Simulation summary

When AuRbSe (space group Cmcm) (+4.5% shear, axes [001] and [010]) is calculated with GGA-PBE, the nearest-neighbor distance averaged over all atoms is 2.801 Å, the minimum first-shell distance around Rb is 3.506 Å and the longest Rb–X distance (X = first-shell neighbor) is 4.353 Å.
We ran GGA-PBEsol on Zn₃Hg₂S₄Se (space group Imm2) (+1.5% shear, axes [100] and [010]) and found that its nearest-neighbor distance averaged over all atoms is 2.388 Å, its minimum first-shell distance around S is 2.337 Å and its longest S–X distance (X = first-shell neighbor) is 2.538 Å.
When cubic BAs (space group F-43m) (+1.12% shear, axes [001] and [110]) is calculated with GGA-PBEsol, the nearest-neighbor distance averaged over all atoms is 2.062 Å, the minimum first-shell distance around As is 2.062 Å and the longest As–X distance (X = first-shell neighbor) is 2.076 Å.
When YSc4InN6 (space group Cm) (+1.2% shear strain between [010] and [001]) is calculated with GGA-PBEsol, the nearest-neighbor distance averaged over all atoms is 2.233 Å, the minimum first-shell distance around Sc is 2.176 Å and the longest Sc–X distance (X = first-shell neighbor) is 2.338 Å.
When NiCo₇Fe₈ (space group P4/mmm) (+1% (001) biaxial strain, out-of-plane dimension fixed) is calculated with GGA-PBE, the nearest-neighbor distance averaged over all atoms is 2.478 Å, the minimum first-shell distance around Co is 2.465 Å and the longest Co–X distance (X = first-shell neighbor) is 2.486 Å.
When InScO₃ (space group Cc) (constrained to the ScBiO₃ lattice) is calculated with GGA-PBEsol, the nearest-neighbor distance averaged over all atoms is 2.116 Å and the mean distance between the indium site and the 4 closest atoms is 2.204 Å.
When a 2D sheet of SnNbS₄ is calculated with GGA-PBEsol, the nearest-neighbor distance averaged over all atoms is 2.492 Å, the thickness d from the bottommost to the topmost atom is 3.172 Å, the lattice constant a is 3.459 Å, the lattice constant b is 6.099 Å and the mean distance between the tin site and the 6 closest atoms is 2.644 Å.
We ran GGA-PBEsol on Au₃RbPI (space group P3m1) (+1.5% shear, axes [11-20] and [0001]) and found that its nearest-neighbor distance averaged over all atoms is 2.586 Å.
We ran GGA-PBEsol on tetragonal NbKO₃ (remark: doubtful) and found that its nearest-neighbor distance averaged over all atoms is 2.097 Å and its d_min(Nb–any atom) is 1.864 Å.
When GeIn₂S₂Te₂ (space group Imm2) (constrained to the GeSb₂S₂Te₂ lattice) is calculated with r²SCAN, the nearest-neighbor distance averaged over all atoms is 2.588 Å and the mean distance between the indium site and the 6 closest atoms is 2.924 Å.
When SnCdO₂ (space group P2₁/m) (constrained to the MgSnO₂ lattice) is calculated with r2SCAN+D3(BJ), the nearest-neighbor distance averaged over all atoms is 2.068 Å and the mean distance between the cadmium site and the 4 closest atoms is 2.248 Å.
When Al2CS (space group P3m1) (on the lattice of Ga2CS) is calculated with GGA-PBEsol (remark: doubtful), the nearest-neighbor distance averaged over all atoms is 2.048 Å and the first-shell ⟨d⟩ at the Al site is 2.001 Å.